Computed values

K2MgZrSe3S (space group Pm) / DFT (PBEsol) / transverse speed of sound in a polycrystal: 2.558 km/s / elastic Debye temperature: 290.0 K
KSO$_{4}$ (space group #2) / PBEsol+SOC / calculated widest gap near the Fermi level: 3.882 eV / calculated gap between filled and empty levels: 3.882 eV
CsRb$_{3}$Na$_{2}$As$_{2}$ (space group #156) / r2SCAN meta-GGA (remark: doubtful) / hole mass (harmonic mean over directions): 1.052 m_e
Co$_{8}$Al (space group #139), (100) face, 11.1 Å thick film / r2SCAN meta-GGA / mean distance to the nearest neighbour: 2.389 Å / distance between the film's outermost nuclei: 9.773 Å / shortest distance between two atoms: 2.327 Å
L12 NbRu3 (space group Pm-3m), Zr substituting for Nb, 11.1% Zr / r2SCAN meta-GGA / density of states within about 0.4 eV of the Fermi level: 1.080 states/eV per atom
Mg$_{2}$GeO$_{4}$ (space group #74), Nb on the Ge site, sublattice concentration 1/4 / r2SCAN meta-GGA / net spin moment of the cell: 1 μB
Hf$_{3}$RhCo$_{2}$Al$_{3}$ (space group #189) / r2SCAN+rVV10 / energy of formation: -0.6 eV/atom
Ta$_{5}$Rh (space group #123), Nb on the Ta site (site 2 of 3), sublattice concentration 1/20 / r2SCAN meta-GGA / lattice constant a: 3.256 Å / lattice constant c: 9.760 Å / mean distance from the doped site to its 14 nearest neighbours: 3.002 Å / change in volume per atom: 0.048 %